Computed values

* NaMnF3 (Pnma): LDA site-resolved spin magnetic moment of Mn 4.01 μ_B
* L12 ZrRh3 (Pm-3m, No. 221): revPBE+D3 bulk modulus 238 GPa
* α-Sr3(PO4)2 (R-3m): r²SCAN+D3 a-axis length 5.365 Å, lattice parameter c 19.744 Å; vs experiment: a = 5.389, c = 19.79 Å (rhombohedral, hexagonal axes)
* γ-CuBr (F-43m, No. 216): PBE+D3 a-axis length 5.626 Å; vs experiment: a = 5.69 Å (γ, cubic)
* spinel CdCr2S4 (Fd-3m, No. 227): SCAN formation energy from the elements -1.03 eV atom⁻¹
* B2 HfRu (Pm-3m): B3LYP total magnetic moment per atom 0.00 Bohr magnetons per atom
* kosmochlor (NaCrSi2O6): PBE+U elastic stiffness constant C33 271 GPa, elastic stiffness constant C44 67.0 GPa, elastic stiffness constant C66 90.2 GPa
* CdCl2-type NiI2: rVV10 (remark: in its own antiferromagnetic order) total magnetic moment per atom 0.00 Bohr magnetons per atom